{"formula": "monoclinic SiSe2", "sg": "P21/c", "case": "substitutional Ag impurity at the Si site (site 1 of 2), 6.25% Ag doping", "experiment": "undoped SiSe2 (phase not stated): band gap 2.4 eV", "xc": "HSE06+D3(BJ)", "calculated widest gap near the Fermi level [eV]": 1.348, "calculated gap between filled and empty levels [eV]": 0.739, "net spin moment of the cell [μB]": 1, "largest spin moment on one atom [μB]": 0.224}